First-principles data

- cesium iridium telluride (CsIrTe₂) (R3m): r2SCAN+rVV10 m*_DOS (electrons) 1.2 mₑ, conduction-band effective DOS at 300 K 3.4e+19 cm⁻³, energy separation to the next conduction band 0.68 eV, valence-band hole effective mass 1.2 mₑ, density of states effective mass of holes 5.5 mₑ, effective density of states at the valence band edge at 300 K 3.3e+20 cm⁻³
- perovskite TaThN₃: r2SCAN m*_DOS (electrons) 1.0 mₑ, conduction-band effective DOS at 300 K 2.6e+19 cm⁻³, energy separation to the next conduction band 0.00 eV, valence-band hole effective mass 0.30 mₑ, density of states effective mass of holes 0.56 mₑ, effective density of states at the valence band edge at 300 K 1.1e+19 cm⁻³
- potassium calcium neptunium selenide (K₃Ca₂NpSe₆) (C2/m): r2SCAN+rVV10 m*_DOS (electrons) 6.4 mₑ, conduction-band effective DOS at 300 K 4.1e+20 cm⁻³, energy distance to the next-lowest conduction band with the same spin orientation 0.01 eV, valence-band hole effective mass 5.6 mₑ, density of states effective mass of holes 7.6 mₑ, effective density of states at the valence band edge at 300 K 5.3e+20 cm⁻³
- Cs2PbV2O7 (R-3m): r2SCAN m*_DOS (electrons) 5.6 mₑ, conduction-band effective DOS at 300 K 3.3e+20 cm⁻³, energy separation to the next conduction band 0.09 eV, valence-band hole effective mass 12 mₑ, density of states effective mass of holes 15 mₑ, effective density of states at the valence band edge at 300 K 1.4e+21 cm⁻³
- TcCdO₄Br (C2/m): r2SCAN m*_DOS (electrons) 5.7 mₑ, conduction-band effective DOS at 300 K 3.4e+20 cm⁻³, energy separation to the next conduction band 0.06 eV, valence-band hole effective mass 3.6 mₑ, density of states effective mass of holes 5.5 mₑ, effective density of states at the valence band edge at 300 K 3.2e+20 cm⁻³
- ZrBiBaNaO₆ (F4̄3m): r2SCAN m*_DOS (electrons) 0.74 mₑ, conduction-band effective DOS at 300 K 1.6e+19 cm⁻³, energy separation to the next conduction band 3.46 eV, valence-band hole effective mass 2.1 mₑ, density of states effective mass of holes 8.7 mₑ, effective density of states at the valence band edge at 300 K 6.4e+20 cm⁻³
- YK₂IO₆ (Fm3̄m): r2SCAN m*_DOS (electrons) 1.2 mₑ, conduction-band effective DOS at 300 K 3.2e+19 cm⁻³, energy separation to the next conduction band 3.25 eV, valence-band hole effective mass 2.4 mₑ, density of states effective mass of holes 9.1 mₑ, effective density of states at the valence band edge at 300 K 6.9e+20 cm⁻³
- PdAgSbO₄ (Imma): r2SCAN m*_DOS (electrons) 0.39 mₑ, conduction-band effective DOS at 300 K 6.2e+18 cm⁻³, energy separation to the next conduction band 0.86 eV, valence-band hole effective mass 1.7 mₑ, density of states effective mass of holes 2.7 mₑ, effective density of states at the valence band edge at 300 K 1.1e+20 cm⁻³
- barium rhodium fluoride (BaRhF₅) (C2/c): r2SCAN m*_DOS (electrons) 7.0 mₑ, conduction-band effective DOS at 300 K 4.6e+20 cm⁻³, energy separation to the next conduction band 1.50 eV, valence-band hole effective mass 11 mₑ, density of states effective mass of holes 15 mₑ, effective density of states at the valence band edge at 300 K 1.5e+21 cm⁻³
- TlSnSbO6 (P42nm): r2SCAN m*_DOS (electrons) 0.17 mₑ, conduction-band effective DOS at 300 K 1.8e+18 cm⁻³, energy separation to the next conduction band 3.08 eV, valence-band hole effective mass 2.0 mₑ, density of states effective mass of holes 2.2 mₑ, effective density of states at the valence band edge at 300 K 8e+19 cm⁻³
- EuKP₄O₁₂ (P2₁): r2SCAN m*_DOS (electrons) 11 mₑ, conduction-band effective DOS at 300 K 9e+20 cm⁻³, energy distance to the next-lowest conduction band with the same spin orientation 0.00 eV, exchange splitting between the conduction band minima of the two spin channels 3.84 eV, valence-band hole effective mass 14 mₑ, density of states effective mass of holes 10 mₑ
- potassium actinium bismuth telluride (K₂AcBiTe₄) (P2/m): r2SCAN+rVV10 m*_DOS (electrons) 0.47 mₑ, conduction-band effective DOS at 300 K 8.1e+18 cm⁻³, energy separation to the next conduction band 0.83 eV, valence-band hole effective mass 1.1 mₑ, density of states effective mass of holes 1.5 mₑ, effective density of states at the valence band edge at 300 K 4.5e+19 cm⁻³
- CaGeO₃ (C2/c): r2SCAN m*_DOS (electrons) 0.46 mₑ, conduction-band effective DOS at 300 K 7.7e+18 cm⁻³, energy separation to the next conduction band 1.36 eV, valence-band hole effective mass 3.3 mₑ, density of states effective mass of holes 4.5 mₑ, effective density of states at the valence band edge at 300 K 2.4e+20 cm⁻³
- rubidium potassium yttrium bromide (Rb₂KYBr₆) (P2₁/c): r2SCAN+rVV10 m*_DOS (electrons) 5.2 mₑ, conduction-band effective DOS at 300 K 3e+20 cm⁻³, energy separation to the next conduction band 0.00 eV, valence-band hole effective mass 18 mₑ, density of states effective mass of holes 19 mₑ, effective density of states at the valence band edge at 300 K 2.1e+21 cm⁻³
- Tb6RhBr10 (P-1): r2SCAN+rVV10 m*_DOS (electrons) 4.5 mₑ, conduction-band effective DOS at 300 K 2.4e+20 cm⁻³, energy distance to the next-lowest conduction band with the same spin orientation 0.53 eV, exchange splitting between the conduction band minima of the two spin channels 0.60 eV, valence-band hole effective mass 1.2 mₑ, density of states effective mass of holes 1.5 mₑ
- lithium strontium protactinium bromide (Li₂SrPaBr₈) (P1̄): r2SCAN+rVV10 m*_DOS (electrons) 7.8 mₑ, conduction-band effective DOS at 300 K 5.4e+20 cm⁻³, energy distance to the next-lowest conduction band with the same spin orientation 0.05 eV, exchange splitting between the conduction band minima of the two spin channels 0.46 eV, density of states effective mass of holes 20 mₑ, effective density of states at the valence band edge at 300 K 2.2e+21 cm⁻³
- TaO₅P (Pnma): r2SCAN m*_DOS (electrons) 2.8 mₑ, conduction-band effective DOS at 300 K 1.2e+20 cm⁻³, energy separation to the next conduction band 0.00 eV, valence-band hole effective mass 2.5 mₑ, density of states effective mass of holes 6.7 mₑ, effective density of states at the valence band edge at 300 K 4.3e+20 cm⁻³
- VNaIO₆ (P312): r2SCAN m*_DOS (electrons) 11 mₑ, conduction-band effective DOS at 300 K 8.9e+20 cm⁻³, energy distance to the next-lowest conduction band with the same spin orientation 0.13 eV, valence-band hole effective mass 4.9 mₑ, density of states effective mass of holes 5.0 mₑ, effective density of states at the valence band edge at 300 K 2.8e+20 cm⁻³
- radium lead hafnium oxide (Ra₂PbHfO₆) (Fm3̄m): r2SCAN m*_DOS (electrons) 0.49 mₑ, conduction-band effective DOS at 300 K 8.7e+18 cm⁻³, energy separation to the next conduction band 3.31 eV, valence-band hole effective mass 1.9 mₑ, density of states effective mass of holes 11 mₑ, effective density of states at the valence band edge at 300 K 9.1e+20 cm⁻³
- cerium zirconium oxide (CeZr₇O₁₆) (P1): r2SCAN m*_DOS (electrons) 33 mₑ, conduction-band effective DOS at 300 K 4.9e+21 cm⁻³, energy separation to the next conduction band 0.09 eV, valence-band hole effective mass 2.8 mₑ, density of states effective mass of holes 6.4 mₑ, effective density of states at the valence band edge at 300 K 4.1e+20 cm⁻³
- TiCeO₃Cl (C2/m): r2SCAN+U m*_DOS (electrons) 7.9 mₑ, conduction-band effective DOS at 300 K 5.6e+20 cm⁻³, energy distance to the next-lowest conduction band with the same spin orientation 0.20 eV, exchange splitting between the conduction band minima of the two spin channels 0.03 eV, density of states effective mass of holes 26 mₑ, effective density of states at the valence band edge at 300 K 3.3e+21 cm⁻³
- barium gallium ruthenium oxide (Ba₅GaRu₂O₁₁) (Pnma): r2SCAN m*_DOS (electrons) 16 mₑ, conduction-band effective DOS at 300 K 1.7e+21 cm⁻³, energy distance to the next-lowest conduction band with the same spin orientation 0.00 eV, density of states effective mass of holes 15 mₑ, effective density of states at the valence band edge at 300 K 1.5e+21 cm⁻³, spacing between the uppermost valence band and the next one of like spin 0.00 eV
- Na₆O₅AsI (F4̄3m): r2SCAN m*_DOS (electrons) 0.40 mₑ, conduction-band effective DOS at 300 K 6.3e+18 cm⁻³, energy separation to the next conduction band 2.82 eV, density of states effective mass of holes 46 mₑ, effective density of states at the valence band edge at 300 K 7.8e+21 cm⁻³, valence-band separation Ev1 − Ev2 0.00 eV
- C₁₁H₁₅NO₅ (P1̄): r2SCAN+rVV10 m*_DOS (electrons) 12 mₑ, conduction-band effective DOS at 300 K 1e+21 cm⁻³, energy separation to the next conduction band 0.15 eV, valence-band hole effective mass 4.9 mₑ, density of states effective mass of holes 7.6 mₑ, effective density of states at the valence band edge at 300 K 5.2e+20 cm⁻³
- Tb3Au3Sb4 (I-43d): r2SCAN m*_DOS (electrons) 0.46 mₑ, conduction-band effective DOS at 300 K 7.8e+18 cm⁻³, energy separation to the next conduction band 0.00 eV, valence-band hole effective mass 1.2 mₑ, density of states effective mass of holes 5.3 mₑ, effective density of states at the valence band edge at 300 K 3.1e+20 cm⁻³
- magnesium cadmium oxide (MgCd₂O₃) (P3̄m1): r2SCAN m*_DOS (electrons) 0.21 mₑ, conduction-band effective DOS at 300 K 2.5e+18 cm⁻³, energy separation to the next conduction band 3.57 eV, valence-band hole effective mass 1.2 mₑ, density of states effective mass of holes 8.7 mₑ, effective density of states at the valence band edge at 300 K 6.4e+20 cm⁻³
- Li₄Br₃F (Pmn2₁): r2SCAN m*_DOS (electrons) 0.47 mₑ, conduction-band effective DOS at 300 K 8.2e+18 cm⁻³, energy separation to the next conduction band 1.57 eV, valence-band hole effective mass 3.1 mₑ, density of states effective mass of holes 7.0 mₑ, effective density of states at the valence band edge at 300 K 4.6e+20 cm⁻³
- C₁₁H₁₄ClN₃O₂S (P1̄): r2SCAN+rVV10 m*_DOS (electrons) 10 mₑ, conduction-band effective DOS at 300 K 8.2e+20 cm⁻³, energy separation to the next conduction band 0.10 eV, valence-band hole effective mass 4.6 mₑ, density of states effective mass of holes 4.4 mₑ, effective density of states at the valence band edge at 300 K 2.3e+20 cm⁻³
- C₁₆H₁₀CuN₁₂ (P1̄): r2SCAN+rVV10 m*_DOS (electrons) 12 mₑ, conduction-band effective DOS at 300 K 1e+21 cm⁻³, energy distance to the next-lowest conduction band with the same spin orientation 0.01 eV, exchange splitting between the conduction band minima of the two spin channels 1.07 eV, valence-band hole effective mass 16 mₑ, density of states effective mass of holes 8.8 mₑ
- thallium strontium cadmium fluoride (Tl₃SrCd₂F₉) (P3̄m1): r2SCAN m*_DOS (electrons) 1.3 mₑ, conduction-band effective DOS at 300 K 3.8e+19 cm⁻³, energy separation to the next conduction band 0.69 eV, valence-band hole effective mass 4.4 mₑ, density of states effective mass of holes 6.3 mₑ, effective density of states at the valence band edge at 300 K 3.9e+20 cm⁻³
- Ba₂SeO₅ (I4mm): r2SCAN m*_DOS (electrons) 0.67 mₑ, conduction-band effective DOS at 300 K 1.4e+19 cm⁻³, energy separation to the next conduction band 1.83 eV, valence-band hole effective mass 6.0 mₑ, density of states effective mass of holes 6.0 mₑ, effective density of states at the valence band edge at 300 K 3.7e+20 cm⁻³
- LaSbO₄ (P2₁/c): r2SCAN m*_DOS (electrons) 0.65 mₑ, conduction-band effective DOS at 300 K 1.3e+19 cm⁻³, energy separation to the next conduction band 1.63 eV, valence-band hole effective mass 4.3 mₑ, density of states effective mass of holes 6.0 mₑ, effective density of states at the valence band edge at 300 K 3.7e+20 cm⁻³